Relaxed structures from a DFT study of the aqueous equilibrium [La(C2H4NO2)(H2O)8]²⁺ ⇌ [La(C2H4NO2)(OH)(H2O)6]⁺ + H2O + H⁺; ligand, in any protonation state: glycinate

They can include metastable forms and fragments. Learned potentials proposed many of the starting structures.

A dissolved species (2 C, 19 H, 1 La, 1 N and 10 O atoms, charge +1, singlet), relaxed in B3LYP-D4 in a continuum of water:
33
pbc="F F F"
La 0.807 0.202 -0.271
N -2.961 -0.741 1.666
C -3.313 -1.451 0.433
C -2.387 -1.088 -0.726
O -2.331 -1.866 -1.712
O -1.713 -0.016 -0.629
H -3.18 0.254 1.58
H -3.524 -1.095 2.441
H -3.232 -2.535 0.605
H -4.349 -1.257 0.096
O 2.613 0.422 1.499
O 2.478 2.46 -0.09
O 2.92 0.151 -1.908
O -0.439 2.161 1.056
O 0.205 1.817 -2.299
O -0.275 -0.979 1.786
O 2.458 -1.929 0.405
O 0.378 -1.635 -2.143
H 2.312 0.523 2.413
H 2.718 1.871 0.688
H 2.054 3.243 0.291
H 3.496 -0.622 -1.794
H 3.481 0.916 -1.699
H -0.283 3.055 0.714
H -1.396 2.019 0.968
H -0.74 2.026 -2.366
H 0.655 2.677 -2.294
H -1.286 -0.877 1.853
H 0.085 -0.819 2.67
H 2.717 -1.19 1.032
H 1.993 -2.581 0.949
H -0.606 -1.751 -2.18
H 0.646 -1.364 -3.034

A dissolved species (2 C, 15 H, 1 La, 1 N and 8 O atoms, charge +1, singlet), relaxed in B3LYP-D4 in a continuum of water:
27
pbc="F F F"
La 0.031 0.244 -1.251
N 0.721 0.356 2.99
C -0.676 -0.066 3.132
C -1.25 -0.619 1.83
O -2.5 -0.68 1.709
O -0.432 -0.983 0.927
H 1.031 0.813 3.85
H 1.327 -0.457 2.862
H -0.823 -0.841 3.908
H -1.286 0.8 3.429
O -0.611 2.242 -2.301
O 1.105 -0.046 -3.665
O 0.728 1.799 0.712
O -0.289 -2.266 -2.105
O -2.584 -0.106 -0.984
O 2.6 -0.338 -0.796
H -1.082 2.958 -1.852
H -0.805 -2.824 -1.501
H 1.529 0.739 -4.046
H 0.816 1.31 1.603
H -3.118 0.69 -1.127
H 2.817 -0.495 0.136
H 2.954 -1.108 -1.27
H -0.706 -2.383 -2.974
H 1.728 -0.773 -3.82
H 1.493 2.389 0.639
H -2.72 -0.355 -0.034

A dissolved species (2 C, 13 H, 1 La, 1 N and 7 O atoms, charge +1, singlet), relaxed in B3LYP-D4 in a continuum of water:
24
pbc="F F F"
La 0.352 -0.599 -0.442
N -0.633 1.915 -0.17
C -2.09 1.962 -0.33
C -2.774 0.681 0.161
O -2.048 -0.366 0.256
O -3.997 0.718 0.405
H -0.185 2.583 -0.801
H -0.373 2.205 0.776
H -2.555 2.827 0.168
H -2.326 2.042 -1.404
O 0.294 -0.278 -2.715
O -0.61 -3.065 -0.223
O 2.395 -2.217 0.146
O 0.815 -0.081 2.17
O 2.531 0.914 -0.462
H 0.338 0.075 -3.61
H 2.303 -2.849 0.877
H 1.428 -0.683 2.619
H -1.435 -3.165 0.278
H 2.725 1.416 0.346
H 0.034 -0.041 2.745
H -0.025 -3.766 0.104
H 3.255 -1.79 0.287
H 2.582 1.563 -1.182

A dissolved species (2 C, 19 H, 1 La, 1 N and 10 O atoms, charge +1, singlet), relaxed in B3LYP-D4 in a continuum of water:
33
pbc="F F F"
La 0.814 0.461 -0.445
N -2.738 -0.615 1.843
C -2.71 -1.817 1.007
C -1.914 -1.61 -0.277
O -1.548 -2.624 -0.928
O -1.628 -0.42 -0.615
H -3.306 0.112 1.401
H -3.188 -0.827 2.736
H -2.234 -2.636 1.567
H -3.716 -2.174 0.715
O 2.844 0.696 0.985
O 1.828 2.944 0.241
O 3.341 -0.039 -1.444
O -1.218 2.256 -0.429
O 0.918 1.809 -2.737
O -0.196 0.338 1.974
O 1.177 -2.028 0.48
O 0.499 -1.375 -2.377
H 2.924 0.252 1.839
H 2.382 2.307 0.777
H 1.281 3.426 0.88
H 3.523 0.2 -0.492
H 3.719 0.679 -1.975
H -1.279 2.808 0.366
H -1.896 1.564 -0.316
H 0.782 1.251 -3.52
H 0.255 2.513 -2.813
H -1.163 0.021 1.984
H -0.173 1.15 2.503
H 1.109 -2.092 1.446
H 0.485 -2.621 0.139
H 1.254 -1.97 -2.503
H -0.229 -1.938 -2.014

A dissolved species (2 C, 17 H, 1 La, 1 N and 9 O atoms, charge +1, singlet), relaxed in B3LYP-D4 in a continuum of water:
30
pbc="F F F"
La 0.001 -0.597 0.775
N -0.996 1.481 -2.831
C 0.415 1.863 -2.943
C 1.19 1.589 -1.657
O 2.438 1.452 -1.731
O 0.53 1.504 -0.575
H -1.452 1.576 -3.74
H -1.487 2.111 -2.193
H 0.882 1.285 -3.754
H 0.56 2.934 -3.188
O -0.853 -0.95 -1.666
O 1.531 -2.253 2.514
O -0.164 -3.011 0.687
O -1.454 -1.15 2.933
O -2.206 0.878 0.767
O 0.985 1.023 2.631
O 2.497 -0.774 -0.108
H -1.012 -0.071 -2.158
H -1.624 -1.511 -1.833
H 1.126 -2.317 3.392
H 0.977 -2.841 1.921
H 0.083 -3.496 -0.112
H -1.827 -2.046 2.931
H -2.205 -0.563 3.111
H -2.322 1.397 -0.045
H -3.054 0.426 0.903
H 0.719 0.872 3.552
H 0.848 1.972 2.478
H 3.192 -0.829 0.565
H 2.681 0.047 -0.629

A dissolved species (2 C, 15 H, 1 La, 1 N and 8 O atoms, charge +1, singlet), relaxed in B3LYP-D4 in a continuum of water:
27
pbc="F F F"
La -0.211 0.502 -0.024
N 0.166 -1.934 1.126
C 0.378 -3.008 0.151
C 1.005 -2.508 -1.155
O 1.49 -3.353 -1.936
O 0.96 -1.253 -1.385
H 1.011 -1.79 1.684
H -0.568 -2.193 1.787
H 0.992 -3.835 0.543
H -0.599 -3.438 -0.124
O -2.375 -0.918 -0.576
O -0.699 0.989 2.276
O 0.354 3.078 1.138
O 1.101 1.874 -1.897
O -2.074 2.068 -1.108
O 2.294 0.517 0.908
H -2.293 -1.877 -0.7
H -2.898 -0.607 -1.331
H -0.354 0.518 3.046
H -0.318 3.751 0.951
H -0.049 2.479 1.831
H 1.156 1.442 -2.764
H 0.805 2.779 -2.084
H -1.849 3.011 -1.15
H -2.951 2.036 -0.694
H 2.565 1.386 1.243
H 2.963 0.283 0.245

A dissolved species (2 C, 13 H, 1 La, 1 N and 7 O atoms, charge +1, singlet), relaxed in B3LYP-D4 in a continuum of water:
24
pbc="F F F"
La 0.099 0.524 -0.329
N 0.253 -1.219 1.747
C 1.5 -1.991 1.739
C 2.034 -2.229 0.323
O 1.582 -1.475 -0.605
O 2.897 -3.115 0.157
H -0.547 -1.84 1.601
H 0.109 -0.789 2.663
H 1.412 -2.963 2.253
H 2.277 -1.416 2.269
O -2.197 -0.743 -0.83
O 0.36 0.162 -2.939
O -1.474 2.4 -1.432
O -1.565 1.31 1.581
O 1.607 2.166 0.252
H -1.039 3.211 -1.742
H -2.416 -0.925 -1.758
H 0.357 0.947 -3.51
H -1.199 1.439 2.471
H 1.905 3.036 0.542
H -3.013 -0.391 -0.442
H -2.032 2.137 1.378
H -2.04 2.122 -2.169
H 1.131 -0.356 -3.22

A dissolved species (2 C, 11 H, 1 La, 1 N and 6 O atoms, charge +1, singlet), relaxed in B3LYP-D4 in a continuum of water:
21
pbc="F F F"
La -0.118 -0.001 -1.015
N 0.021 0.866 1.561
C 1.374 1.301 1.925
C 2.463 0.556 1.146
O 2.108 -0.028 0.063
O 3.631 0.587 1.579
H -0.659 1.595 1.784
H -0.248 0.05 2.117
H 1.488 2.366 1.665
H 1.584 1.209 3.003
O -0.117 -1.55 -3.162
O -0.314 2.14 -1.788
O -2.613 -0.215 -0.262
O -0.451 -2.4 0.152
H 0.327 -2.975 0.225
H -0.254 -1.129 -4.026
H -3.124 0.605 -0.165
H -0.457 3.064 -2.02
H -1.165 -2.978 -0.159
H -2.79 -0.722 0.547
H -0.684 -2.338 -3.17

A dissolved species (2 C, 11 H, 1 La, 1 N and 6 O atoms, charge +1, singlet), relaxed in B3LYP-D4 in a continuum of water:
21
pbc="F F F"
La -0.124 0.002 -1.017
N 0.024 0.876 1.556
C 1.378 1.312 1.913
C 2.464 0.563 1.134
O 2.104 -0.029 0.057
O 3.634 0.597 1.561
H -0.655 1.606 1.781
H -0.243 0.062 2.115
H 1.491 2.376 1.647
H 1.592 1.226 2.991
O -0.125 -1.569 -3.148
O -0.32 2.142 -1.789
O -2.615 -0.211 -0.251
O -0.448 -2.397 0.153
H 0.331 -2.973 0.2
H -0.293 -1.175 -4.019
H -3.121 0.61 -0.135
H -0.458 3.066 -2.026
H -1.171 -2.972 -0.142
H -2.787 -0.731 0.551
H -0.656 -2.381 -3.13

A dissolved species with 12 outer waters (2 C, 43 H, 1 La, 1 N and 22 O atoms, charge +1, singlet), relaxed in B3LYP-D4 in a continuum of water:
69
pbc="F F F"
La -0.326 -0.558 -0.272
N -4.328 -1.847 1.246
C -4.397 -2.64 0.016
C -3.359 -2.22 -1.022
O -3.056 -3.042 -1.921
O -2.846 -1.057 -0.928
H -4.744 -0.924 1.109
H -4.875 -2.302 1.978
H -4.215 -3.697 0.259
H -5.385 -2.594 -0.481
O 1.272 0.235 1.449
O 2.061 2.681 0.497
O 1.909 -0.412 -1.702
O -1.48 1.587 0.761
O -1.177 0.85 -2.376
O -1.651 -1.56 1.69
O 0.962 -2.83 0.449
O -0.42 -2.417 -2.248
H 0.855 0.713 2.185
H 1.766 1.785 0.81
H 1.232 3.156 0.267
H 2.552 -1.09 -1.377
H 2.416 0.437 -1.727
H -1.119 2.431 0.393
H -2.439 1.569 0.514
H -2.134 0.697 -2.416
H -1.035 1.815 -2.548
H -2.655 -1.64 1.616
H -1.433 -1.422 2.639
H 1.112 -2.756 1.426
H 0.488 -3.663 0.303
H -1.376 -2.671 -2.297
H -0.21 -2.002 -3.101
O 3.181 2.003 -1.805
H 4.146 2.029 -1.736
H 2.822 2.339 -0.932
O -0.478 3.41 -2.93
H -1.007 3.943 -3.542
H 0.35 3.146 -3.423
O 3.538 -2.237 -0.475
H 2.707 -2.631 -0.13
H 3.776 -1.56 0.2
O 0.67 -0.248 -4.165
H 1.255 -0.428 -3.394
H -0.126 0.118 -3.724
O -0.342 3.84 -0.265
H -0.626 4.726 0.002
H -0.396 3.811 -1.253
O -0.647 1.562 3.365
H -1.069 1.636 2.474
H -0.841 2.392 3.825
O -0.797 -1.05 4.297
H -0.742 -0.09 4.088
H 0.071 -1.414 4.011
O 3.867 -0.216 1.412
H 2.892 0.041 1.452
H 4.355 0.591 1.193
O 1.728 2.438 -4.112
H 1.412 1.525 -4.287
H 2.314 2.338 -3.326
O 1.445 -1.993 2.96
H 1.43 -1.148 2.423
H 2.376 -2.075 3.265
O -4.047 1.188 -0.047
H -4.309 1.723 -0.812
H -3.708 0.336 -0.425
O 4.196 -1.939 3.501
H 4.218 -1.241 2.801
H 4.425 -1.48 4.323

A dissolved species with 12 outer waters (2 C, 43 H, 1 La, 1 N and 22 O atoms, charge +1, singlet), relaxed in B3LYP-D4 in a continuum of water:
69
pbc="F F F"
La 0.407 -0.286 0.241
N -3.452 -1.446 1.789
C -3.716 -2.035 0.476
C -2.823 -1.453 -0.612
O -2.834 -1.994 -1.748
O -2.106 -0.447 -0.321
H -3.7 -0.453 1.791
H -4.036 -1.899 2.493
H -3.531 -3.12 0.515
H -4.761 -1.906 0.137
O 2.066 0.822 1.688
O 2.479 3.258 0.726
O 2.467 0.05 -1.431
O -0.873 1.606 1.636
O -0.152 1.422 -1.708
O -0.799 -1.539 2.253
O 2.083 -2.31 0.774
O 0.016 -2.374 -1.403
H 1.714 0.98 2.576
H 2.351 2.33 1.1
H 1.625 3.702 0.902
H 3.379 -0.234 -1.159
H 2.533 1 -1.685
H -0.595 2.535 1.463
H -1.86 1.636 1.636
H -0.963 1.943 -1.527
H 0.585 2.05 -1.884
H -1.814 -1.515 2.123
H -0.618 -0.972 3.036
H 2.821 -1.948 1.317
H 1.614 -2.978 1.333
H -0.889 -2.36 -1.765
H 0.624 -2.3 -2.176
O -3.698 1.611 -3.693
H -2.959 0.954 -3.761
H -3.491 2.296 -4.347
O 3.552 -3.353 -1.354
H 3.085 -3.021 -2.145
H 2.968 -3.085 -0.607
O -0.188 0.498 4.056
H -0.788 0.748 4.774
H -0.464 1.042 3.279
O -1.646 -0.214 -3.577
H -2.052 -0.864 -2.957
H -1.023 0.292 -3.016
O -3.632 1.827 1.54
H -3.955 2.611 2.01
H -3.596 2.088 0.593
O 0.438 -3.938 2.222
H -0.1 -3.115 2.352
H 0.722 -4.204 3.109
O 4.057 -0.783 1.891
H 4.462 -0.763 2.769
H 3.308 -0.08 1.88
O 4.901 -0.946 -0.715
H 4.758 -0.906 0.259
H 4.606 -1.85 -0.967
O 1.97 -1.901 -3.25
H 1.827 -1.654 -4.175
H 2.164 -1.065 -2.759
O -0.149 4.222 1.108
H -0.57 4.561 0.302
H -0.37 4.868 1.798
O 2.228 2.734 -1.868
H 2.392 3.031 -0.925
H 2.687 3.355 -2.452
O -2.821 2.074 -1.093
H -3.235 2.041 -1.986
H -2.631 1.131 -0.881

A dissolved species with 12 outer waters (2 C, 41 H, 1 La, 1 N and 21 O atoms, charge +1, singlet), relaxed in B3LYP-D4 in a continuum of water:
66
pbc="F F F"
La 0.326 -0.404 -0.414
N -0.191 1.742 -4.144
C 1.149 2.295 -3.947
C 1.651 2.115 -2.521
O 2.885 2.251 -2.304
O 0.807 1.841 -1.614
H -0.446 1.803 -5.131
H -0.889 2.279 -3.625
H 1.857 1.791 -4.621
H 1.218 3.378 -4.169
O -0.027 -0.723 -2.997
O 1.816 -1.716 1.46
O -0.232 -2.796 -0.697
O -1.192 -0.863 1.784
O -1.994 0.655 -0.797
O 1.115 1.379 1.346
O 2.797 -0.537 -1.358
H -0.171 0.155 -3.478
H -0.867 -1.229 -3.051
H 1.573 -1.307 2.33
H 1.521 -2.638 1.514
H 0.43 -3.399 -1.061
H -1.329 -1.842 1.8
H -2.097 -0.473 1.843
H -2.219 1.44 -1.35
H -2.771 0.06 -0.796
H 1.246 1.005 2.239
H 1.94 1.855 1.088
H 3.479 -0.831 -0.701
H 3.088 0.342 -1.667
O -1.489 -3.54 1.383
H -1.042 -4.245 1.872
H -0.928 -3.348 0.537
O 0.838 -0.31 3.541
H -0.042 -0.485 3.135
H 0.781 -0.562 4.491
O -3.797 0.029 1.91
H -3.888 0.993 1.87
H -4.048 -0.286 1.013
O -2.186 -2.454 -2.485
H -2.87 -1.965 -1.991
H -1.485 -2.656 -1.795
O -0.49 3.98 -0.483
H 0.052 3.214 -0.783
H -0.687 3.795 0.448
O -2.426 2.989 -2.173
H -1.843 3.491 -1.554
H -3.306 3.384 -2.079
O 3.358 2.612 0.345
H 3.211 2.49 -0.633
H 3.436 3.568 0.482
O -4.059 -3.589 0.543
H -3.136 -3.645 0.906
H -4.64 -3.642 1.316
O 4.44 -1.394 0.639
H 4.771 -0.544 1.017
H 3.589 -1.567 1.1
O -4.122 -1.163 -0.619
H -4.973 -1.039 -1.067
H -4.157 -2.068 -0.202
O 5.309 1.075 1.517
H 5.216 1.208 2.472
H 4.632 1.669 1.109
O 0.773 -0.997 6.221
H 0.754 -1.957 6.359
H -0.019 -0.672 6.678

A dissolved species with 12 outer waters (2 C, 41 H, 1 La, 1 N and 21 O atoms, charge +1, singlet), relaxed in B3LYP-D4 in a continuum of water:
66
pbc="F F F"
La 0.603 -0.262 0.149
N 0.431 1.064 -3.893
C 1.784 1.59 -3.717
C 2.15 1.794 -2.253
O 3.352 2.043 -1.969
O 1.229 1.709 -1.383
H 0.249 0.91 -4.886
H -0.265 1.739 -3.566
H 2.512 0.885 -4.148
H 1.951 2.561 -4.221
O 0.244 -1.091 -2.25
O 2.398 -2.384 2.883
O 1.021 -2.615 0.62
O -0.755 -0.756 2.321
O -1.669 0.968 -0.271
O 1.48 1.541 1.847
O 3.145 -0.49 -0.409
H 0.253 -0.328 -2.918
H -0.571 -1.623 -2.416
H 1.837 -1.842 3.459
H 1.87 -2.491 2.033
H 1.493 -3.166 -0.019
H -1 -1.709 2.296
H -1.594 -0.276 2.528
H -1.79 1.563 -1.051
H -2.52 0.483 -0.137
H 0.693 2.125 1.933
H 2.188 2.09 1.434
H 3.729 -0.724 0.365
H 3.53 0.307 -0.813
O -5.15 -4.849 -0.101
H -4.856 -5.747 -0.323
H -5.583 -4.943 0.762
O 4.577 -1.122 1.772
H 4.733 -0.221 2.141
H 3.83 -1.513 2.287
O -1.996 -2.658 -2.573
H -2.678 -2.237 -3.118
H -2.42 -2.788 -1.687
O -1.799 2.814 -2.297
H -1.226 3.433 -1.782
H -2.647 3.271 -2.398
O -3.911 -0.45 0.299
H -4.753 -0.291 -0.153
H -3.689 -1.411 0.155
O -3.12 -2.979 -0.103
H -2.44 -3.223 0.575
H -3.819 -3.674 -0.067
O -0.957 2.855 1.64
H -1.616 3.07 2.316
H -1.361 2.16 1.067
O 3.574 2.85 0.62
H 3.517 2.58 -0.337
H 3.615 3.818 0.623
O -1.157 -3.415 1.705
H -0.263 -3.235 1.243
H -1.041 -4.202 2.257
O 0.034 4.11 -0.668
H 0.584 3.323 -0.872
H -0.348 3.888 0.208
O -3.201 0.391 2.817
H -3.186 1.36 2.818
H -3.579 0.142 1.94
O 5.079 1.5 2.505
H 4.574 2.009 1.828
H 4.699 1.771 3.354
